| Compound | Case | Method | Remark | Result |
|---|---|---|---|---|
| the first transition state in the aqueous oxidation of the Ge-Si bond of GeH(SiH3)(OH)-SiH3 (a cluster model of SiGe) by HO2⁻ | 3 further explicit waters, etchant at 1 mol/L, multistep oxidation; at this point: Si-O forms | B3LYP-D4/C-PCM | the vibrations don't confirm a saddle | germanium–silicon separation along the bond to the leaving group 2.399 Å; imag. freq. (abs. value) 25 1/cm |
| TS2 for Ge–Si cleavage in Ge(SiH3)(OH)2-SiH3 (SiGe cluster model) by F⁻ in water | 2 further explicit waters, etchant at 1 mol/L, associative path; at this point: Ge-Si breaks | B3LYP-D4/C-PCM | - | germanium–silicon separation along the bond to the leaving group 3.629 Å; imag. freq. (abs. value) 42 1/cm |
| gaseous Ge(SiCl3)Cl3⁺ | doublet, cation of: trichloro(trichlorosilyl)germane | ωB97X-D3(BJ) | - | germanium–silicon distance 2.653 Å; r(Ge-Cl) (center to ligand) 2.079 Å; Cl–Ge–Cl angle 116 degrees; θ(Cl–Ge–Si) 102 degrees |
| third activated complex of the reaction in which an aqueous HF2⁻ ion breaks the germanium–silicon bond of the SiGe model compound Ge(SiH3)F2-SiH3 | 3 further explicit waters, etchant at 1 mol/L, associative path; at this point: Ge-F forms and H transfer | B3LYP-D4/C-PCM | - | germanium–silicon separation along the bond to the leaving group 2.446 Å; imag. freq. (abs. value) 97 1/cm; Ge-F distance (forming bond) 1.893 Å; entering group–reaction centre–leaving group angle 88 degrees |
| gaseous Ge(SiH3) | name: (silyl)germanium | ωB97X-D3(BJ) | - | germanium–silicon distance 2.418 Å |
| TS2 for aqueous Ge–Si hydrolysis of Ge(OH)3-SiH3 (SiGe cluster model) by H2O | 3 further explicit waters, in pure water, associative path; at this point: Ge-Si breaks | B3LYP-D4/C-PCM | - | germanium–silicon separation along the bond to the leaving group 3.585 Å; imag. freq. (abs. value) 77 1/cm |
| first transition state in the aqueous oxidation of the Ge-Si bond of Ge(OH)3-SiH3 (a cluster model of SiGe) by peracetic acid | 3 further explicit waters, etchant at 1 mol/L, multistep oxidation; at this point: Si-O forms and 2 H transfers | B3LYP-D4/C-PCM | - | germanium–silicon separation along the bond to the leaving group 2.411 Å; imag. freq. (abs. value) 152 1/cm |
| reaction intermediate for cleavage of the Ge–Si bond in Ge(SiH3)2F-SiH3 (SiGe cluster model) by HF in aqueous solution | 3 further explicit waters, etchant at 1 mol/L, associative path; at this point: adduct | B3LYP-D4/C-PCM | - | germanium–silicon separation along the bond to the leaving group 2.394 Å |
| first intermediate in the aqueous cleavage of the Ge-Si bond of Ge(SiH3)2(OH)-SiH3 (a cluster model of SiGe) by F⁻ | 3 further explicit waters, etchant at 1 mol/L, associative path; at this point: adduct | B3LYP-D4/C-PCM | - | germanium–silicon separation along the bond to the leaving group 2.386 Å; interatomic distance between Ge and F in the new bond 2.299 Å; new bond–leaving group bond angle 81 degrees |
| the first intermediate in the aqueous cleavage of the Ge-Si bond of Ge(OH)2F-SiH3 (a cluster model of SiGe) by HF2⁻ | 3 further explicit waters, etchant at 1 mol/L, associative path; at this point: adduct | B3LYP-D4/C-PCM | - | germanium–silicon separation along the bond to the leaving group 2.387 Å |
| transition state in the aqueous oxidation of the Ge-Si bond of GeH(SiH3)2-SiH3 (a cluster model of SiGe) by H2O2 | 3 further explicit waters, etchant at 1 mol/L, one-step oxidation; at this point: Ge-O forms, Si-O forms, Ge-Si breaks, O-O breaks and 4 H transfers | B3LYP-D4/C-PCM | - | germanium–silicon separation along the bond to the leaving group 2.584 Å; imag. freq. (abs. value) 293 1/cm; Ge-O distance (forming bond) 2.717 Å; entering group–reaction centre–leaving group angle 39 degrees |
| first intermediate in the aqueous oxidation of the Ge-Si bond of GeH(GeH3)(SiH3)-SiH3 (a cluster model of SiGe) by HO2⁻ | 3 further explicit waters, etchant at 1 mol/L, multistep oxidation; at this point: with the bond whole | B3LYP-D4/C-PCM | - | germanium–silicon separation along the bond to the leaving group 2.638 Å |